First-principles data

[hybrid DFT (HSE06)] cubic aluminium arsenide, Te-for-As substitution (Te(As)): d_min(Te–Al), q = +1 = 2.67 angstrom, Δr(Te) from the lattice site, q = +1 = 0.01 angstrom